First-principles data

## glassy InGaZnO$_4$, Zn atom (bonded to 4 O; 3.14 Å from the defect) at interstitial H (charge -1; as a hydroxyl; nearest metals Ga at 2.4 Å, In at 2.5 Å, In at 2.7 Å, In at 2.9 Å and In at 3.1 Å)
LAK on r2SCAN geometries results
remark: such values missed their lab check; a learned potential made the glass; metals trap two of the electrons, and in HSE06 such forms are almost never as stable as charge +1; includes a lasting rearrangement of the glass
⁶⁷Zn quadrupole coupling constant (C_Q): 30.6 MHz

## hexagonal NbSi$_2$ (No. 180), 0.2 at.% excess Si
RPBE + transition-state theory with r2SCAN vibrations results
remark: the same calculation in r2SCAN missed its lab check on diffusion in compounds; a lower path may exist
Arrhenius activation energy of the basal-plane mass-transport diffusion coefficient of Si (not the tracer coefficient) at 300 °C: 2.68 eV
log10[D_Si (cm² s⁻¹)] for net mass transport, not tracer diffusion, at 100 °C, ⊥ c: -38.0
log10[D_Si (cm² s⁻¹)] for net mass transport, not tracer diffusion, at 300 °C, ⊥ c: -25.3
log10[D_Si (cm² s⁻¹)] for net mass transport, not tracer diffusion, at 400 °C, ⊥ c: -21.8

## zinc-blende GeSi, Ga$_\text{Ge}$, ordered model, charge -1, no free-carrier scattering, 1e20 defects/cm³
HSE06 (partly with r2SCAN force constants) + T-matrix and Boltzmann transport results
remark: the same calculation in r2SCAN missed its lab check on dopants that give free carriers; the real, disordered material conducts heat much less well
phonon thermal conductivity at 300 K with mean free paths limited to 20 nm by boundary scattering: 10.2 W/(m·K)
phonon thermal conductivity at 300 K with mean free paths limited to 100 nm by boundary scattering: 27.2 W/(m·K)
phonon thermal conductivity at 300 K with mean free paths limited to 1000 nm by boundary scattering: 64.9 W/(m·K)

## Ga-Zn-O in the amorphous phase (Ga:Zn at. ratio 1:1), Zn atom (neighbours O at 2.00, 2.01, 2.02, 2.19 and 2.45 Å; H at 1.72 Å; nearest metal Ga at 2.95 Å; 1.72 Å from the defect) at interstitial H (charge 0; as H on metal; nearest metals Zn at 1.7 Å, Zn at 1.8 Å, Ga at 3.2 Å, Ga at 3.3 Å and Ga at 3.3 Å)
r2SCAN meta-GGA results
remark: a learned potential made the glass; the structure isn't a minimum in HSE06; this form is never the stable one in HSE06
s-like net spin within the atom's PAW radius: -0.008 electrons
p-orbital spin population in the atom's PAW sphere: 0.000 electrons
d component of the site-projected spin magnetisation (PAW sphere): 0.093 electrons

## amorphous SiO2 with 4.1 OH per nm², reaction [C6H4N3]* + HfCl4 → Cl* + [C6H4N3]HfCl3 at a full inhibitor layer of benzotriazole (bound by benzotriazole + OH* → C6H4N3* + H2O; 2.1 per nm²), 1.45 nm² cell, gas at 10 Pa
transition-state theory on rev-vdW-DF2//r2SCAN+rVV10 results
remark: not checked against measurements; an unconfirmed saddle; one patch of a glass that a learned potential made; the slab has a lower form; with estimated vibrations
log10 of the site-normalized net reaction rate in s⁻¹ at 150 °C, with competing channels neglected: -8.0
log10 of the site-normalized net reaction rate in s⁻¹ at 250 °C, with competing channels neglected: -6.5
log10 of the site-normalized net reaction rate in s⁻¹ at 350 °C, with competing channels neglected: -5.5

## third transition state in the aqueous oxidation of the Si-Si bond of SiH2(OH)-Si(SiH3)(GeH3)2 (a cluster model of SiGe) by H2O2, 3 further explicit waters, etchant at 1 mol/L, multistep oxidation; at this point: Si-O forms, Si-Si breaks, O-O breaks and H transfer
ωB97M-V/SMD//B3LYP-D4 results
WBI of the Si–Si bond to the leaving group: 0.69
IAO charge on the central Si atom: 1.01 e
IAO partial charge of the leaving silicon atom: -0.12 e

## Cl_O in amorphous In-Zn oxide (In:Zn = 1:3), at an O site originally bonded to Zn at 1.95 Å, Zn at 1.98 Å, Zn at 2.01 Å, In at 2.22 Å, Fermi level at the conduction band minimum, against ½Cl2 and ½O2
HISS results
remark: a learned potential made the glass; not checked against measurements; one site in one model
formation energy in charge state +1: 2.25 eV
formation energy in charge state -1: 4.62 eV

## cyclo[CCCH$_2$CH$_2$CCHCH$_2$CH]* → cyclo[CCCH$_2$CH$_2$CCCH$_2$CH]* + H* on Rh(211)
harmonic transition-state theory on RPBE//rev-vdW-DF2 results
log10(k$_1$/s⁻¹), forward step, T = 200 °C: 8.2
log10(k$_1$/s⁻¹), forward step, T = 300 °C: 9.0
log10(k$_1$/s⁻¹), forward step, T = 400 °C: 9.6
log10 of the reverse rate constant in s⁻¹ at 300 °C, per site at unit coverages: 4.4

## isolated slab with 6 metal-atom layers built from bulk P21/c ZrO$_2$ in the (010) orientation, with 4 H2O taken up on each face per 27 Å² cell
one-shot HSE06 on r2SCAN+rVV10 orbitals and geometries results
remark: not checked against measurements; some molecules are loosely bound and turn easily; sensitive to the arrangement of H
ionisation energy change ΔIE from the bare film (bulk band-edge reference, two-face average): -1.22 eV

## cluster of 2 Bi atoms on the 2×1-reconstructed Si(100) surface with one H adsorbed on each dimer atom, lowest form found, unreacted with the surface
DFT (PBEsol) results
remark: the same calculation in r2SCAN+rVV10 missed its lab check
E$_b$/n relative to isolated gas-phase atoms (positive = bound): 1.66 eV

## formation of the AsH$_3$⁺/GaCl⁻ ion pair in electron collisions with free GaCl(AsH$_3$) molecules
ωB97M-V//ωB97X-D3(BJ) results
remark: not checked against measurements
0 K thermochemical limit for the reaction: 9.65 eV

## Au3In (Pmmn), (111) top surface, current in that plane and perpendicular to [10-1], single crystal with fully diffuse surfaces, with the a axis shorter than b
r2SCAN + a Boltzmann size-effect model results
remark: not checked against measurements; its bulk resistivity comes from a calculation that missed its lab check
295 K resistivity of a square nanowire, 5 nm × 5 nm cross-section: 31.7 micro-ohm cm
295 K resistivity of a square nanowire, 10 nm × 10 nm cross-section: 21.3 micro-ohm cm
295 K resistivity of a square nanowire, 20 nm × 20 nm cross-section: 16.2 micro-ohm cm

## amorphous In-Ga-Zn-O (In:Ga:Zn = 2:1:2), Zn atom (with a share of the trapped electrons; neighbours O at 1.92, 1.97 and 2.08 Å; nearest metal Zn at 2.41 Å; 2.92 Å from the defect) at an O vacancy holding one H (charge -1; as H on metal; the missing O was bonded to 2 In and 2 Zn; nearest metals In at 2.2 Å, In at 2.2 Å, Zn at 2.5 Å, Zn at 2.9 Å and Zn at 3.0 Å)
LAK ΔSCF on r2SCAN geometries results
remark: not checked against measurements; a learned potential made the glass; it may ionize in a larger cell; metals trap two of the electrons, and in HSE06 such forms are almost never as stable as charge +1; includes a lasting rearrangement of the glass; without the cell's charged background, about 0.2 eV higher per unit of positive charge
XPS chemical shift ΔE$_b$ of the Zn 2p level relative to its mean in the defect-free film: -0.48 eV

## c-In$_2$O$_3$, Si$_\text{In}$-H$_\text{i}$ associate, charge +2, C1 symmetry, atom: the defect's Si, with 4 O as neighbours
r2SCAN meta-GGA results
on-site force constant along the stiffest axis (all other atoms fixed): 37.0 eV/Å²
middle eigenvalue of the on-site force-constant matrix with all other atoms held fixed: 34.7 eV/Å²
on-site IFC (softest axis, other atoms fixed): 26.8 eV/Å²

## cubic InSb (No. 216), 1/2[1$\bar{1}$0](110) slip
LDA on r2SCAN geometries results
remark: not checked against measurements
unstable stacking energy, atoms relaxed only perpendicular to the fault plane: 735 mJ/m²

## clean Ru(0001) surface, reaction Ru(EtCp)(NC4H4) → C11H12NRu* + H* (by C-H scission; Ru(EtCp)(NC4H4) = (ethylcyclopentadienyl)(pyrrolyl)ruthenium), 1.01 nm² cell
rev-vdW-DF2//r2SCAN+rVV10 results
remark: r2SCAN+rVV10 missed its lab check on barriers; crowded by its periodic images
E$_{TS}$ − E(separated reactants): -3.07 eV

## amorphous HfO$_2$ surface bearing 6.7 OH groups per nm², reaction O-H* + Hf(MeCp)2Me(OMe) → O-Hf(MeCp)2(OMe)* + CH4 (Hf(MeCp)2Me(OMe) = methoxo(methyl)bis(methylcyclopentadienyl)hafnium) at a full inhibitor layer of (dimethylamino)trimethylsilane (bound by SiMe3(NMe2) + H* → SiC3H9* + C2H7N; 2.5 per nm²), less one molecule per cell,, 1.19 nm² cell, gas at 10 Pa
transition-state theory on HSE06-D3(BJ)//r2SCAN+rVV10 results
remark: not checked against measurements; a spectator ligand has slipped on or left its metal; an unconfirmed saddle; one patch of a glass that a learned potential made; the separated products may be too high; with estimated vibrations
log10 of the site-normalized net reaction rate in s⁻¹ at 150 °C, with competing channels neglected: -7.8
log10 of the site-normalized net reaction rate in s⁻¹ at 250 °C, with competing channels neglected: -6.7
log10 of the site-normalized net reaction rate in s⁻¹ at 350 °C, with competing channels neglected: -6.3

## hydroxylated α-Al2O3(0001), with 15.3 bridging OH per nm², reaction O-H* + SiH2Cl2 → O-SiH2Cl* + HCl (first ligand exchange), 1.37 nm² cell
r2SCAN+rVV10 results
zero-point energy correction to the activation energy from the adsorbed state: -0.13 eV
zero-point vibrational energy (ZPVE) correction to the TS energy, relative to the separated reactants: -0.11 eV
ZPE correction to the adsorption energy of the unreacted adsorbed state: 0.02 eV
zero-point energy correction to the reaction energy from the separated reactants to the separated products: -0.11 eV

## isolated system of one neutral fluorine atom and one neutral tantalum atom, lowest electronic state found, relative to the separate atoms
scalar-relativistic r2SCAN results
remark: not checked against measurements
two-body interaction energy at 0.5 Å separation: 951.0 eV
two-body interaction energy at 0.6 Å separation: 515.6 eV
two-body interaction energy at 0.7 Å separation: 285.6 eV

## cubic W (No. 229), O$_\text{i}$, under 1 bar each of H2O and H2, if no compound forms
RPBE on rescaled r2SCAN geometries results
remark: the same calculation in r2SCAN missed its lab check on heats of solution
common logarithm of the equilibrium O-to-host atom ratio in solid solution at 100 °C: -47.8
common logarithm of the equilibrium O-to-host atom ratio in solid solution at 400 °C: -27.3
common logarithm of the equilibrium O-to-host atom ratio in solid solution at 800 °C: -17.6

## 4-atom magnesium nucleus on the surface of monolayer WSe$_2$, lowest flat-lying form
r2SCAN+rVV10 results
shortest Mg-Mg bond length in the cluster: 3.10 angstrom
nearest-neighbor distance to a surface Se atom: 2.98 angstrom
cluster net charge from Bader analysis: 1.92 e
net Hirshfeld spin moment of the cluster: 0.0 Bohr magnetons
binding energy of the cluster to the surface, relative to the free cluster in the same frozen geometry (positive if bound): 1.71 eV

## the reaction HCO* → CO* + H* on Al-terminated θ-CuAl2(001)
rev-vdW-DF2 results
C–H distance in the transition state, breaking bond: 1.61 angstrom
abs(ν$_{imag}$) at the TS, rigid slab: 236 cm-1
q$_{ads}$(TS), net Bader charge: -1.00 e
zero-point energy correction to the forward activation energy: -0.17 eV

## gas-phase dissociation Mo(O)EtCl → MoOCl + C2H5
r2SCAN-D4//ωB97X-D3(BJ) results
remark: not checked against measurements; a ground state's spin is unsure
energy required to break the bond at T = 0 K: 2.40 eV

## the reaction MoF6* → MoF5* + F* on Mo(110) precovered with 23.2 B per nm², 1.12 nm² cell
RPBE//rev-vdW-DF2 results
remark: a ligand has nearly left the adsorbed molecule; only an estimate, as no saddle converged
activation barrier for the back reaction starting from separately adsorbed products: 1.14 eV

## gas-phase ion-pair formation e⁻ + AlMe(tBu) → AlMe⁺ + tBu⁻ + e⁻
ωB97M-V//ωB97X-D3(BJ) results
remark: not checked against measurements
0 K thermochemical limit for the reaction: 9.07 eV

## amorphous TiO$_2$ surface bearing 4.1 OH groups per nm², inhibitor layer of pyridine (bound by pyridine + H* → C5H6N*), 1.46 nm² cell
HSE06-D3(BJ)//r2SCAN+rVV10 results
remark: r2SCAN+rVV10 missed its lab check on layers' densities and losses; one more molecule would fit; one patch of a glass that a learned potential made
saturation uptake per unit area, until sites run out or further molecules gain over 0.5 eV less than the first: 1.4 molecules per nm²

## gas-phase dissociative ionization e⁻ + ScCl2(OEt) → ScCl2 + OEt⁺ (rearranged) + 2 e⁻
B2GP-PLYP-D3(BJ)//ωB97X-D3(BJ) results
remark: not checked against measurements
0 K thermochemical limit for the reaction: 11.60 eV

## cubic Al (No. 225), brittle cleavage along a (111) sheet of Cd solutes occupying Al lattice sites, 3.63 Cd per nm² or 1 per 4 primitive cells of the plane, neutral cell, cut between atomic planes 2.30 Å apart
PBEsol on rescaled r2SCAN geometries results
remark: not checked against measurements
relaxed work of separation W$_{sep}$ (both surfaces combined): 1.649 J/m2

## β-Si$_3$N$_4$(0001) with a NH$_2$ coverage of 6.0 nm⁻² and a NH coverage of 6.0 nm⁻², etch step (*N)2SiF2 + Cl2(g) → (*N)SiClF2 + *NCl (Cl2 breaking the Si-N back bond; once the site has reacted with 1 HF; the site also has a dative bond to *NH2), 1.50 nm² cell
transition-state theory on RPBE//r2SCAN+rVV10 results
remark: r2SCAN+rVV10 missed its lab check on barriers; a higher saddle may lie on the way; a lower path may exist
log10 of the gas-surface reaction rate per open site in s⁻¹ at 1 Torr and 25 °C, gas phase as the initial state: -27.8
log10 of the gas-surface reaction rate per open site in s⁻¹ at 1 Torr and 250 °C, gas phase as the initial state: -14.9
log10 of the gas-surface reaction rate per open site in s⁻¹ at 1 Torr and 600 °C, gas phase as the initial state: -7.9

## monoclinic Ga$_2$O$_3$, Ge$_\text{Ga}$-V$_\text{Ga}$ associate, charge 0, spin 1, on the Ga site with 4 O at a mean 1.84 Å and the Ga site with 4 O at a mean 1.84 Å, about C2h symmetry, nucleus: Ga with 4 O at 1.83 to 1.86 Å, 4.28 Å from the atom with the most spin, mean of 2 alike
DD-PBE0 on HSE06 geometries results
remark: the isotropic part lacks core polarization
A$_{iso}$(⁶⁹Ga): -1.90 MHz
anisotropic part (A∥ − a$_{iso}$)/2 of the ⁶⁹Ga hyperfine interaction: 0.16 MHz

## SiCl$_3$OC(CH$_3$)(CHC(CH$_3$)(O))* → SiCl$_2$OC(CH$_3$)(CHC(CH$_3$)(O))* + Cl* on Si-terminated NiSi$_2$(111)
rev-vdW-DF2 results
remark: not checked against measurements; a lower, chelated state may have been missed
surface reaction energy ΔE, each adsorbate in its own cell: -0.99 eV

## interstitial O in amorphous In-Ga-Zn oxide (In:Ga:Zn = 3:1:1), at a site where it rests at charge 0 as a peroxide ion, with O bonded to Zn at 1.97 Å, Ga at 2.04 Å, and O bonded to In at 2.09 Å, In at 2.19 Å
HSE06 hybrid DFT results
remark: a learned potential made the glass; not checked against measurements, and a related check on crystals missed; the RPA puts such levels lower in energy; one site in one model
(0/2-) charge transition level below the CBM: 0.36 eV